Simulation summary

r²SCAN gives cubic RuSi in Pm3̄m (sheared along [001] on the (110) plane with hydrostatic pressure held at 4 GPa, remaining stresses relaxed, stress and strain referenced to the hydrostatically compressed crystal) (remark: past the first instability in r2SCAN) a strain enthalpy (at 35% shear strain) of 344.0 meV/atom.